* V_O with added N near the a-Al<sub>2</sub>O<sub>3</sub>/a-InGa<sub>3</sub>Zn<sub>2</sub>O<sub>8</sub> interface, 1.1 Å into the a-InGa<sub>3</sub>Zn<sub>2</sub>O<sub>8</sub> from interface 1: HSE06 hybrid DFT (remark: one site in one model; its depth differs with its charge) net magnetic moment (spin only) in charge state +4 1 μB, shortest bond distance from the N atom, to a neighbouring O, charge state +4 1.308 angstrom, q<sub>IAO</sub>(N), charge state +4 0.18 e, largest atomic Hirshfeld spin population, on N, charge state +4 0.55 μB
* S adatom on the Se side of free-standing monolayer Janus 2H-WSSe: HSE06 hybrid DFT (remark: the same atoms are lower as another defect; such sites, shapes and spins missed their lab check) total magnetic moment (spin only) in charge state 0 0.0 μB, total magnetic moment (spin only) in charge state -1 1 μB